DFT (r2SCAN) gives the (310) surface plane of zinc germanate [Pnma] a surface energy γ of 0.85 J m-2.